{"compound": "isolated neutral Zn–Xe diatomic system", "system": "collision treated classically, repulsive wall only, lowest state found, as a function of relative translational energy", "method": "scalar-relativistic PBE0", "remark": "not checked against measurements", "σMT(E = 100 eV) [Å²]": 4.65, "σMT(E = 300 eV) [Å²]": 2.91, "σMT(E = 1000 eV) [Å²]": 1.63, "σMT(E = 3000 eV) [Å²]": 0.855}
{"compound": "isolated neutral Cl–Co diatomic system", "system": "collision treated classically, repulsive wall only, lowest state found, as a function of relative translational energy", "method": "scalar-relativistic r2SCAN", "remark": "not checked against measurements", "σMT(E = 100 eV) [Å²]": 2.92, "σMT(E = 300 eV) [Å²]": 1.77, "σMT(E = 1000 eV) [Å²]": 0.934, "σMT(E = 3000 eV) [Å²]": 0.441}
{"compound": "isolated neutral Cl–As diatomic system", "system": "collision treated classically, repulsive wall only, lowest state found, as a function of relative translational energy", "method": "scalar-relativistic PBE0", "remark": "not checked against measurements", "σMT(E = 100 eV) [Å²]": 3.67, "σMT(E = 300 eV) [Å²]": 2.12, "σMT(E = 1000 eV) [Å²]": 1.06, "σMT(E = 3000 eV) [Å²]": 0.507}
{"compound": "isolated neutral Nb–Bi diatomic system", "system": "collision treated classically, repulsive wall only, lowest state found, as a function of relative translational energy", "method": "scalar-relativistic r2SCAN", "remark": "not checked against measurements", "σMT(E = 100 eV) [Å²]": 5.91, "σMT(E = 300 eV) [Å²]": 3.73, "σMT(E = 1000 eV) [Å²]": 2.11, "σMT(E = 3000 eV) [Å²]": 1.17}